r2SCAN+rVV10 gives a 3-atom Pd cluster on a free monolayer of MoS2, with one top S in 16 missing (lowest form found, unreacted with the surface) (remark: this method missed its lab check; the flat form isn't level) a binding energy per atom against free atoms (positive if bound) of 3.41 eV.